thermal Rh ALD on a Rh(111) substrate (precursor: Rh(EtCp)(1,3-CHD), first co-reactant: O₂, second co-reactant: CH₃OH), doses: 10 Pa for 2 s then 100 Pa for 10 s then 100 Pa for 10 s, with 5 s purges, chd: 1,3-cyclohexadiene; a mean-field microkinetic model on r2SCAN+rVV10//rev-vdW-DF2 (worse than guessing on published processes) (remark: this model missed its lab check; the model has no sink for the precursor's carbon, so any that stays limits growth; no sign that the precursor is stable; the slab's lower magnetic state isn't used); T_max of the ALD window (temperature scan from 50 to 400 °C): 400 °C
thermal ALD of Ru on the Ru(0001) surface from bis(ethylcyclopentadienyl)ruthenium(II) and O₂, doses: 10 Pa for 2 s then 100 Pa for 10 s, with 5 s purges; a mean-field microkinetic model on rev-vdW-DF2 (worse than guessing on published processes) (remark: this model missed its lab check; the model has no sink for the precursor's carbon, so any that stays limits growth; no sign that the precursor is stable; rests on which adsorbates are assumed to crowd each other; the precursor may go on decomposing, so the real window may end far lower; the film may be impure); T_max of the ALD window (temperature scan from 50 to 400 °C): 400 °C